With r²SCAN, we obtain for trirutile-type MgTa$_2$O$_6$ a shear modulus of 102 GPa and a Young's modulus of 260 GPa.